formula & symmetry & system & functional & remark & result \\
\hline
rutile SnO2 & #136 & Ta–vacancy defect pair (Ta_Sn–V_Sn), lowest-energy structure taken separately for each charge & DD-r2SCAN & not checked against measurements & transition level ε(-2/-3) measured from the VBM 2.82 eV; ∂(ε(-2/-3) − E_VBM)/∂P 7 meV/GPa; pressure coefficient of the (-2/-3) transition level relative to the conduction band, as depth below the CBM 46 meV/GPa \\
α-quartz SiO2 & #154 & Ga–Zr defect pair (Ga_Si–Zr_Si), total spin moment of 2 μB in the +1 charge state and 1 μB in the 0 charge state, with a metastable structure in the +1 charge state & HSE06 & the same atoms are lower as another defect & transition level ε(+1/0) measured from the VBM 0.16 eV; transition level ε(+1/0) measured down from the CBM 7.67 eV \\
wurtzite InN & P63mc & Ag on In's site & HSE06 & an unsure finite-size correction; less sure for a partly filled d or f shell; this method missed its lab check & transition level ε(+2/0) measured from the VBM 0.61 eV; transition level ε(+2/0) measured down from the CBM 0.07 eV \\
excess Be atom dissolved in fluorosilicate glass (SiOF) at 7% F & - & mean over the most stable site of each cell & r2SCAN+rVV10 on r2SCAN geometries & not checked against measurements; the glass is a bond-switching model & transition level ε(+2/0) measured from the VBM 2.88 eV \\
an extra Au atom in hydrogenated amorphous silicon carbonitride (SiCN:H) with 39% H & - & mean over cells' lowest sites & HSE06 on r2SCAN geometries & not checked against measurements; the glass is a bond-switching model; charge or spin leaves the guest in some cells; this method may prefer other sites; a charge between them is left out, as it didn't stay on the guest; inside a band & transition level ε(+3/+1) measured from the VBM -0.02 eV \\
monoclinic YAl3N4 & #8 & substitutional K impurity at the Al site (K_Al), alloy with ordered site occupancy, 2a crystallographic site with 4 adjacent nitrogen atoms, 1.95 Å away on average & DD-RSH-CAM & - & transition level ε(+4/+3) measured from the VBM 1.54 eV; transition level ε(+4/+3) measured down from the CBM 2.72 eV; transition level ε(-1/-2) measured from the VBM 2.07 eV; transition level ε(-1/-2) measured down from the CBM 2.19 eV \\
baddeleyite (ZrO2) & - & C at an interstitial site (C_i), total spin moment of 0 μB in the 0 charge state and 1 μB in the -1 charge state, with a metastable structure in the 0 charge state & r2SCAN & one charge is never the lowest (negative U); this method missed its lab check & transition level ε(0/-1) measured from the VBM 2.90 eV; transition level ε(0/-1) measured down from the CBM 1.26 eV \\
ordered Hf0.5Zr0.5O2 & #7 & Y–Y defect pair (Y_Zr–Y_Zr), ordered alloy, lowest-energy configuration for each charge state & r2SCAN & the pair may not be bound; its two charges lie on unlike sites or axes; not checked against measurements & transition level ε(0/-2) measured from the VBM 0.20 eV; ∂(ε(0/-2) − E_VBM)/∂P -9 meV/GPa; pressure coefficient of the (0/-2) transition level relative to the conduction band, as depth below the CBM 22 meV/GPa \\